adsorbed CH$_{3}$C(CH)CH on Si-terminated Mo$_{3}$Si(110) by rev-vdW-DF2 -> Bader charge on the adsorbate (net) -1.50 e, adsorption-induced work function change at a coverage of one adsorbate per 1.35 nm² -0.46 eV, top harmonic vibrational frequency of the adsorbed species 3032 cm^-1